Computed values

compound & symmetry & theory & result \\
\hline
trigonal Ga$_3$Al$_3$P$_2$Sb$_4$ & #156 & optPBE-vdW & atomic volume 27.2 Å³ per atom \\
monoclinic Rb$_2$AcYTe$_4$ & #10 & DFT-PBEsol & static ε$_r$ 13.1 \\